Simulation summary

LuKSe2 in R-3m, no. 166 by HSE06 => calculated minimum direct band gap 3.84 eV, calculated energy gap including spin-orbit interaction 2.60 eV, calculated min. direct gap (incl. SOC) 3.71 eV
Ca10CO27P6 in P1, no. 1 by HSE06 => calculated minimum direct band gap 7.08 eV, calculated energy gap including spin-orbit interaction 7.06 eV
TaK2Cl4F2 in C2/m, no. 12 by r2SCAN+rVV10 => calculated minimum direct band gap 1.41 eV, calculated energy gap including spin-orbit interaction 1.34 eV
PdLi2F5 in Cmcm, no. 63 by HSE06 => calculated minimum direct band gap 2.90 eV
LiCl2 in P-1 by r2SCAN+rVV10 => calculated minimum direct band gap 3.21 eV
SiSeBr in P2/m, no. 10 by HSE06 => calculated minimum direct band gap 2.91 eV, calculated energy gap including spin-orbit interaction 2.77 eV
C7H6ClN5Zn in P21/c, no. 14 by HSE06 => calculated minimum direct band gap 5.25 eV, calculated energy gap including spin-orbit interaction 5.20 eV
Hg2MgTe3 in Cc, no. 9 by GW (G₀W₀@r2SCAN) => calculated minimum direct band gap 1.21 eV, renormalisation factor Z at the valence-band maximum 0.75, quasi-particle pole strength at the conduction band bottom 0.77, calculated energy gap including spin-orbit interaction 0.97 eV, calculated min. direct gap (incl. SOC) 0.97 eV